Calculated properties

When lithium palladium indium oxide (Li3PdIn2O6) (#12) is calculated with DFT-HSE06, the calculated Eg is 1.91 eV.

When potassium platinum oxide (KPtO2) (#63) is calculated with DFT-r2SCAN, the calculated Eg is 0.62 eV.

When the Ti-Ni-Zn compound Ti2Ni9Zn (#123) is calculated with DFT-r2SCAN, the calculated Eg is 0.00 eV.

When RbNaFeCl4 (P21) is calculated with DFT-HSE06, the calculated Eg is 3.76 eV.

When potassium cadmium palladium oxide (K2CdPdO4) (#10) is calculated with DFT-HSE06, the calculated Eg is 1.61 eV.

We ran DFT-HSE06 on GeScTe (#129) and found that its calculated Eg is 0.00 eV.

We ran DFT-r2SCAN on the Sr-Cu-Ga compound SrCu2Ga (#194) and found that its calculated Eg is 0.00 eV.

We ran DFT-HSE06 on sodium sulfide (NaS3) (#14) and found that its calculated Eg is 1.38 eV.

We ran DFT-HSE06 on C5Cl5N (#7) and found that its calculated Eg is 4.34 eV.

When titanium vanadium tin carbide (Ti4V2Sn3C3) (#15) is calculated with DFT-r2SCAN, the calculated Eg is 0.00 eV.

We ran r2SCAN+rVV10 on Br4ORbV (#5) and found that its calculated Eg is 1.01 eV.

When C4H22Cl3NdO10 (#2) is calculated with r2SCAN+rVV10 (remark: 4f levels left out), the calculated Eg is 5.61 eV.